r²SCAN run on Cu/O/Cu sandwich with fcc (001) leads and an O coverage of 7 atoms/nm², bottom-up layer sequence, 0° between close-packed rows (remark: this method missed its lab check; an idealized interface; the parted faces rebuild) finished: work of separation (at the weakest cut) = 1.55 J/m²
r²SCAN+rVV10 run on atomic Cl adsorbed on bare anatase TiO2(001), areal density of adsorbates: 0.78 nm⁻² (remark: the real surface's reconstruction is left out; a bond of the surface opens) finished: shortest bond from adsorbate Cl to surface Ti = 2.43 Å
r²SCAN run on Mo (Im-3m, no. 229), under uniaxial tension along [221], all other stress components relaxed (remark: past the first instability in r2SCAN) finished: lowest phonon frequency (over a small supercell's wavevectors without the translations, negative if imaginary, at 22.5% tensile strain) = -1.45 THz
r²SCAN run on Mg2Ni3P (R-3m, no. 166), r2SCAN-relaxed structure finished: mean Fermi velocity = 5.35 ×10⁵ m/s